r2SCAN+rVV10 gives tetragonal BaPb2S3 (I4/mmm, No. 139) an electron effective mass of 0.28 electron masses.
r2SCAN+rVV10 predicts that rhombohedral Sr3NbON3 (R3m, No. 160) has a volume of 17.0 Å³ per atom.
r2SCAN gives orthorhombic KNa2Ag2Cl5 (Immm, No. 71) a formation energy of -1.52 eV per atom.
PBE gives monoclinic Pb2Bi2O4S (C2/m, No. 12) a density of 8.28 g/cm³, an energy above competing phases of 26 meV/atom and a cohesive energy of 3.95 eV/atom.
r2SCAN gives fluorite hafnium dihydride a formation energy of -0.52 eV per atom. In the lab, HfH2 (I4/mmm) shows a formation enthalpy of -133 kJ/mol, or -0.459 eV/atom (298 K).
LDA gives tetragonal lithium tetraiodoaluminate (LiAlI4) (P-42c, No. 112) a formation energy of -0.83 eV per atom.
r2SCAN+rVV10 predicts that TiMoO2(PO4)2 (P4/n) has a density of 3.90 g/cm³ and a cohesive energy of 5.82 eV/atom.
PBEsol predicts that hexagonal SrNiP (P63/mmc, No. 194) has a phonon-limited resistivity at 300 K of 22.8 μΩ cm.
r2SCAN predicts that OsSbS (P21/c) has a magnetic moment of 0.00 μB per atom.
r2SCAN gives monoclinic LuOAt (C2/m, No. 12) an electronic permittivity of 4.66.
r2SCAN predicts that hexagonal Ti2NbN3 (P63/mmc, No. 194) has a volume of 9.9 Å³ per atom.
r2SCAN+rVV10 predicts that Rb2(IO3)(NO3) (Pc) has a formation energy of -1.07 eV per atom.
DD-r2SCANH with spin-orbit coupling predicts that monoclinic SrY2Te4 (P2/m, No. 10) has a calculated band gap of 1.44 eV.
r2SCAN gives tetragonal ScBeC (P4/nmm, No. 129) a formation energy of -0.39 eV per atom.
PBEsol predicts that cubic ReGa4 (Im-3m, No. 229) has a resistivity at 300 K of a square wire 8 nm wide of 80.2 μΩ cm.
r2SCAN+D4 gives NbTe4I (C2/m) a density-of-states mass of the electrons of 1.79 mₑ, an electrons' least distance to the next band, among the states near their edge of 0.79 eV, an electron mass in the lightest direction of 0.38 mₑ, an electron mass in the heaviest direction of 2.97 mₑ, an electrons' distance to the next band at their edge of 1.21 eV and a density-of-states mass of the holes of 1.14 mₑ.